Computed values

Task: estimate the r2SCAN result for F on O's site next to a vacancy of La in hexagonal La2O3 (P-3m1) (remark: the host may rearrange around F_O–v_La(+1); the host may rearrange around F_O–v_La(0); F_O–v_La can rearrange into a lower defect).
Answer: transition level above valence band (+1/0) 0.33 eV